Simulation summary

Calculations on O-vacancy defect in a-In-Ga-Zn-O of metal composition In:Ga:Zn = 2:1:3 (atomic) (162-atom model no. 1) with HSE06 + transition-state theory with r²SCAN prefactors (remark: a learned potential made the glass; not checked against measurements; corrected for the glass's own relaxation) yield a lg(D / cm² s⁻¹) at 100 °C for q = +2 of -25.7, a lg(D / cm² s⁻¹) at 200 °C for q = +2 of -20.6, a lg(D / cm² s⁻¹) at 300 °C for q = +2 of -17.3 and a lg(D / cm² s⁻¹) at 400 °C for q = +2 of -15.0.
With HSE06, we obtain for interstitial H in non-crystalline In-Zn oxide of metal ratio In:Zn = 1:1 (162-atom model no. 4, EF = E_CBM, chemical potential from ½H2) (remark: a learned potential made the glass; the activation energy is too high, to judge by measurements; corrected for the glass's own relaxation) a ΔEf(min) + ΔEm(long-range) for charge state +1 of -0.06 eV.
Calculations on gaseous MnMe(CO)4⁻ (doublet, anion of: tetracarbonyl(methyl)manganese) with ωB97X-D3(BJ) yield a shortest center-to-ligand Mn-C distance of 1.791 angstrom, a maximum Mn–C distance (central atom to ligand) of 2.120 angstrom, a smallest carbon–manganese–carbon angle of 84 deg and a widest C–Mn–C angle of 164 deg.
Calculations on the reaction N-H* + Si2H6 → N-SiH2(SiH3)* + H2 on amorphous Si2N2O with 1.7 NH2, 3.4 OH and 3.4 NH per nm² (1.18 nm² cell) with ωB97M-V//r²SCAN+rVV10 (remark: not checked against measurements; its edge-sharing tetrahedra may be unusually reactive; one patch of a glass that a learned potential made; the slab has a lower form) yield a reaction energy before product desorption, relative to the separated reactants of -0.46 eV and an overall reaction energy, separated reactants to separated products of -0.45 eV.
Calculations on cleavage of free SiClBrI⁺ into SiClBr and I with the charge retained on the I fragment with ωB97M-V//ωB97X-D3(BJ) (remark: not checked against measurements) yield a fragmentation energy at 0 K of 4.06 eV.
With r²SCAN with semicore states, we obtain for an O atom (bonded to 3 Ga at 1.90 to 1.97 Å) in amorphous InGaZnO4 of low density (4.75 g/cm³) (defect-free, quenched sample 1) (remark: such values missed their lab check; a learned potential made the glass) a nuclear quadrupole coupling constant C_Q of ¹⁷O of 5.10 MHz.
With PBEsol, we obtain for O-deficient, Ga-doped monoclinic Hf0.5Zr0.5O2 (P21/c), 12.5% of cation sites holding Ga and 3.12% of O sites empty for charge neutrality (film constrained in plane to the (111) net of the polar phase, biaxially strained by +2%, own lowest-energy orientation, alloy modeled by one Hf14Zr14Ga4O62 SQS) (remark: not checked against measurements) a one third of the trace of the static dielectric tensor at fixed strain of 20.3, a clamped out-of-plane static dielectric constant, long axis tilted ~55° and 2-fold axis ~55° from the film normal, the normal lying within the obtuse angle of 20.8, a mean electronic dielectric constant of 5.16, a smallest principal value of εr^S (static) of 18.1, an intermediate principal component of the static permittivity tensor (clamped) of 21.1 and an ε_max^S (static, largest principal value) of 21.7.
With B2GP-PLYP-D3(BJ)//ωB97X-D3(BJ), we obtain for the gas-phase dissociative electron attachment e⁻ + Nb(NtBu)H2 → NbH2⁻ + NtBu (remark: not checked against measurements) a 0 K thermochemical limit for the reaction of 5.18 eV.
With r²SCAN+rVV10, we obtain for the reaction Hf(OtBu)4 → C16H35HfO4* + H* (by C-H scission; Hf(OtBu)4 = tetrakis(tert-butoxo)hafnium) at a full inhibitor layer of pyridine (bound by pyridine → pyridine*; 2.5 per nm²), less one molecule per cell, on Ru (0001), bare (slab cell with a surface area of 1.57 nm²) (remark: not checked against measurements) a saddle-point energy relative to the isolated reactants of -0.51 eV, a surface reaction barrier starting from the adsorbed state of 0.65 eV, a TS energy on the inhibited surface relative to that on the uninhibited surface, each at its best site of 1.81 eV and a reaction energy before product desorption, relative to the separated reactants of -1.47 eV.
With ωB97M-V/SMD//B3LYP-D4, we obtain for the second transition state in the aqueous cleavage of the Ge-O bond of GeF3-OSiH3 (a cluster model of SiGe's oxide) by water (3 further explicit waters, in pure water, associative path; at this point: Ge-O forms) a Ge-O WBO (bond to leaving group) of 0.73, an IAO atomic charge at the Ge centre of 1.87 e, an IAO atomic charge on the departing O atom of -0.98 e and a forming-bond Ge–O Wiberg index of 0.05.
With r²SCAN+rVV10, we obtain for gallium- and fluorine-doped tetragonal ZrO2 (space group P42/nmc) with Ga on 12.5% of the cation sites and F on 6.25% of the anion sites (relaxed lattice parameters and positions (zero stress), one Zr28Ga4O60F4 SQS, no configurational averaging) an effective CN of F of 2.2 and a mean bond length at F sites of 2.144 angstrom.
Calculations on the reaction Hf(OtBu)4 → Hf(OtBu)3* + OtBu* (Hf(OtBu)4 = tetrakis(tert-butoxo)hafnium) on amorphous HfO2 with 6.7 OH per nm² (2.39 nm² cell) with optB88-vdW//r²SCAN+rVV10 (remark: r2SCAN+rVV10 missed its lab check on barriers; a higher saddle may lie on the way; an approximate top, which may be no true saddle; one patch of a glass that a learned potential made) yield a surface reaction barrier starting from the adsorbed state of 0.90 eV and a saddle-point energy relative to the isolated reactants of -1.54 eV.